We ran r2SCAN meta-GGA on the (1 1 0) face of calcium iridium silicide (Ca₃Ir₄Si₄) [No. 217] (terminated by a half layer of Ca, with Si beneath) and found that its isotropic part of the surface stress tensor (positive for tension) is 1.0 N/m.
We ran r2SCAN+rVV10 with HSE06 band edges on antisite Cu on the Li sublattice in sodium lithium copper bromide (NaLi₂CuBr₄) [No. 121] and found that its trap level Et − Ev (0/1+) is 0.86 eV and its trap depth Ec − Et (0/1+) is 3.17 eV.
We ran r2SCAN meta-GGA on zirconium monoarsenide(1 1 1) [No. 225] (terminated by a half layer of Zr, with As beneath) and found that its E_vac − EF is 2.87 eV.
We ran r2SCAN+U on NaFe(SO₄)F·2H₂O(0 0 1) [No. 11] (O-terminated, with O and 2 H beneath, from the bulk band edges) and found that its ionisation energy is 5.62 eV.
We ran HSE06 hybrid DFT on the (100) surface of Ga7AlP8 [F-43m] (ending in half a plane of Ga over 4 P, from the bulk band edges) and found that its electron affinity is 3.08 eV.
We ran r2SCAN with HSE06 band edges on Tb substituting for Pb in lead titanium oxide (PbTi₂O₆) [No. 12] (at the chemical potentials of the host's decomposition phases) (remark: further charges may be stable) and found that its defect formation energy E^f for a mid-gap Fermi level is 0.59 eV.
When the (0 2 1) face of zirconium iron silicide (Zr₃Fe₂Si₃) [No. 63] (ZrFe-terminated, with Si beneath) is calculated with r2SCAN meta-GGA, the E_vac − EF is 3.72 eV.
When the (010) surface of BaIrIn2 [Cmcm] (ending in Ba over 2 In) is calculated with r2SCAN meta-GGA, the outward displacement of the outermost Ba atoms relative to the slab centre is -0.11 angstrom.
We ran HSE06 on a learned potential's paths on O vacancy (Vac_O) diffusion in yttrium tungsten oxide (Y₆WO₁₂) [No. 148] (ion charge: -2, path: the easiest) and found that its migration barrier Em is 1.05 eV.
We ran r2SCAN+rVV10 on BiSbAs [No. 12] and found that its first-neighbor distance r(Sb–As) is 2.69 angstrom and its first-neighbor distance r(Bi–As) is 2.83 angstrom.
When Br on Te's site in InGa2Te3 [C2/m] (site 4i at 0.47 0 0.68) is calculated with r2SCAN+rVV10 with HSE06 band edges, the no-phonon line energy for electron trapping by the defect in charge state 0 is 0.90 eV, the lattice relaxation energy for electron capture by the 0 charge state is 0.44 eV, the average phonon energy ⟨ħω⟩ for electron trapping at a defect of charge 0 is 12 meV, the lower bound to the Huang-Rhys S factor for electron capture at a centre in charge state 0 is 37.3, the classical barrier height Eb for radiationless electron capture at defect charge 0 is 0.13 eV and the luminescence band maximum for radiative capture of an electron by the defect with charge 0 is 0.47 eV.
When a statistically disordered mixed crystal of GdₓY₁₋ₓNbO₄ (x = 0.125) [No. 15] is calculated with r2SCAN meta-GGA, the V/N is 12.4 Å3/atom.